Computed values

ZrAgCd2 [P4/mmm] was studied in PBEsol, where its elastic constant C13 equals 86.70 GPa, its elastic constant C33 equals 121.1 GPa, its elastic constant C44 equals 58.03 GPa, its Drude plasma energy ħω_p averaged over directions equals 4.761 eV, its ab-plane unscreened plasma frequency equals 5.182 eV and its intraband plasma energy for polarisation parallel to the c axis equals 3.781 eV.
BaGe2Br6 [C2/m] was studied in LDA, where its calculated band gap equals 2.2 eV.